Simulation summary

| compound | symmetry | theory | result |
|---|---|---|---|
| Ba4Ge3O10 | I4/mmm | DFT-r2SCAN | volumetric mass density 6.877 g/cm^3; mean nearest-neighbor separation 2.125 angstrom; lattice parameter a 3.946 angstrom; lattice constant c 28.75 angstrom; avg. NN distance at the Ge site (6 neighbors) 1.957 angstrom |
| tetragonal Ba4LiZn3Ge4 | I-42m, #121 | DFT-r2SCAN | volumetric mass density 5.396 g/cm^3; mean nearest-neighbor separation 2.895 angstrom; lattice parameter a 6.465 angstrom; lattice constant c 15.36 angstrom; avg. NN distance at the Li site (4 neighbors) 2.759 angstrom |